First-principles data

crystal & case & functional & remark & standard-state reduction potential referenced to SHE [V] \\
\hline
one-electron reduction of aqueous [TiOCl$_{2}$(OH)(H$_{2}$O)$_{2}$]⁻, with uptake of one H⁺, to [TiCl$_{2}$(OH)$_{2}$(H$_{2}$O)$_{2}$]⁻ & - & LC-ωPBE-D3(BJ)/SMD//B3LYP-D4 with no outer waters & the same calculation in ωB97M-V/SMD missed its lab check; the method's mean absolute error on like measurements is 0.44 V & -0.05 \\
aqueous [TeO$_{2}$F$_{2}$(OH)$_{2}$]²⁻ + 2 H⁺ + 2 e⁻ → [TeO$_{2}$F$_{2}$]²⁻ + 2 H$_{2}$O & - & LC-ωPBE-D3(BJ)/SMD//B3LYP-D4 with no outer waters & the same calculation in ωB97M-V/SMD missed its lab check; the method's mean absolute error on like measurements is 0.44 V & 1.05 \\
[WOCl(OH)$_{2}$(H$_{2}$O)$_{2}$]/[WCl(OH)$_{4}$(H$_{2}$O)]⁻ redox pair in water & - & PBE0-D3(BJ)/SMD//B3LYP-D4 with 12 explicit outer waters & the method's mean absolute error on like measurements is 0.19 V & -0.91 \\
the aqueous half-reaction [TiF(OH)3(H2O)2] + e⁻ ⇌ [TiF(OH)3(H2O)2]⁻ & - & r2SCAN-D4/SMD//B3LYP-D4 with 12 explicit outer waters & the method's mean absolute error on like measurements is 0.30 V & -1.22 \\
aqueous half-reaction [Ce(C5H7O2)(H2O)6]³⁺ + H2O + e⁻ ⇌ [Ce(C5H7O2)(H2O)7]²⁺ & ligand, in any protonation state: acetylacetonate & ωB97M-V/C-PCM//B3LYP-D4 with no outer waters and a literature proton hydration energy & the same calculation in ωB97M-V/SMD missed its lab check & 2.84 \\